First-principles data

PBEsol run on Sn7Si (P3m1), (0001) biaxial strain, ε = -1.5% finished: average volume per atom = 32.1 Å³/atom
SevenNet-l3i5+D3(BJ) (machine-learned potential) run on Ga2TeSe (P-6m2), 30% unlike-species pairs, P-6m2 ordering finished: average volume per atom = 27.8 Å³/atom